First-principles data

When orthorhombic CaB2Te4 [Cccm] is calculated with SevenNet-0 (machine-learned potential), the Voigt–Reuss–Hill shear modulus is 16.77 GPa, the VRH Young's modulus is 44.03 GPa, the ν_VRH is 0.313, the longitudinal sound velocity vl (polycrystalline) is 3.515 km/s, the transverse sound velocity vt of the polycrystalline aggregate is 1.835 km/s and the elastic-constant Debye temperature TD is 203.1 K. We ran PET-OMAD-S+D3(BJ) (machine-learned potential) on trigonal Ca3S2Te [P-3m1] and found that its Voigt–Reuss–Hill shear modulus is 37.19 GPa, its VRH Young's modulus is 91.64 GPa, its elastic stiffness constant C11 is 104.0 GPa, its elastic stiffness constant C12 is 27.65 GPa, its elastic stiffness constant C13 is 39.89 GPa and its elastic stiffness constant C33 is 90.17 GPa. When hexagonal LaCu2Ga3 [P6/mmm] is calculated with MACE-MPA-0 (machine-learned potential), the Voigt–Reuss–Hill shear modulus is 43.83 GPa, the VRH Young's modulus is 111.6 GPa, the elastic stiffness constant C11 is 128.3 GPa, the elastic stiffness constant C12 is 49.53 GPa, the elastic stiffness constant C13 is 57.58 GPa and the elastic stiffness constant C33 is 156.4 GPa. We ran PET-MAD-S 1.6 (machine-learned potential) on orthorhombic AgLaY [Cmcm] and found that its Voigt–Reuss–Hill shear modulus is 16.83 GPa, its VRH Young's modulus is 43.98 GPa, its ν_VRH is 0.307, its longitudinal sound velocity vl (polycrystalline) is 3.047 km/s, its transverse sound velocity vt of the polycrystalline aggregate is 1.609 km/s and its elastic-constant Debye temperature TD is 175.2 K. When tetragonal ZrSi4C5 [I-4] is calculated with GFN1-xTB (tight binding), the Voigt–Reuss–Hill shear modulus is 79.75 GPa, the VRH Young's modulus is 209.2 GPa, the elastic stiffness constant C11 is 266.4 GPa, the elastic stiffness constant C12 is 138.9 GPa and the elastic stiffness constant C13 is 147.8 GPa. When Sn5S3Se2 [Immm] is calculated with DFT-PBEsol, the Voigt–Reuss–Hill shear modulus is 31.89 GPa, the VRH Young's modulus is 80.98 GPa, the ν_VRH is 0.270, the longitudinal sound velocity vl (polycrystalline) is 4.216 km/s, the transverse sound velocity vt of the polycrystalline aggregate is 2.367 km/s and the elastic-constant Debye temperature TD is 269.2 K. When orthorhombic HfV2Si6 [C222] is calculated with PET-OMat-S (machine-learned potential), the Voigt–Reuss–Hill shear modulus is 110.0 GPa, the VRH Young's modulus is 268.6 GPa, the ν_VRH is 0.221, the longitudinal sound velocity vl (polycrystalline) is 7.195 km/s, the transverse sound velocity vt of the polycrystalline aggregate is 4.308 km/s and the elastic-constant Debye temperature TD is 589.3 K. We ran MACE-MPA-0 (machine-learned potential) on KBa2BiO [P4/mmm] and found that its Voigt–Reuss–Hill shear modulus is 21.07 GPa, its VRH Young's modulus is 53.29 GPa, its elastic stiffness constant C11 is 65.04 GPa, its elastic stiffness constant C12 is 29.77 GPa, its elastic stiffness constant C13 is 20.89 GPa and its elastic stiffness constant C33 is 66.92 GPa. We ran PET-OMAD-S (machine-learned potential) on orthorhombic CsRb4I2Cl3 [Immm] and found that its Voigt–Reuss–Hill shear modulus is 6.00 GPa, its VRH Young's modulus is 15.44 GPa, its highest zone-center phonon frequency of the computed cell is 133.0 cm-1, its energy of mixing ΔE_mix (reference states: CsRb4I5 and CsRb4Cl5, both in space group Immm) is 26.05 meV per atom, its ν_VRH is 0.286 and its longitudinal sound velocity vl (polycrystalline) is 2.451 km/s. We ran DFT-PBEsol on orthorhombic PbCdSn2Te3Se [Pmmm] and found that its Voigt–Reuss–Hill shear modulus is 24.06 GPa, its VRH Young's modulus is 62.16 GPa, its highest zone-center phonon frequency of the computed cell is 118.7 cm-1, its ν_VRH is 0.292, its longitudinal sound velocity vl (polycrystalline) is 3.378 km/s and its transverse sound velocity vt of the polycrystalline aggregate is 1.831 km/s. We ran DFT-PBEsol on tetragonal Ba2Zn2AsSbF2 [P4mm] and found that its Voigt–Reuss–Hill shear modulus is 23.52 GPa, its VRH Young's modulus is 61.15 GPa, its elastic stiffness constant C11 is 98.22 GPa, its elastic stiffness constant C12 is 31.16 GPa, its elastic stiffness constant C13 is 36.78 GPa and its elastic stiffness constant C33 is 62.07 GPa. When AgAu2Cu5 [Cmmm] is calculated with EAM (force field), the Voigt–Reuss–Hill shear modulus is 23.03 GPa, the VRH Young's modulus is 64.94 GPa, the highest zone-center phonon frequency of the computed cell is 217.1 cm-1, the energy of mixing ΔE_mix (reference states: Au3Cu5 and Ag3Cu5, both in space group Cmmm) is -2.119 meV per atom, the ν_VRH is 0.410 and the longitudinal sound velocity vl (polycrystalline) is 3.522 km/s.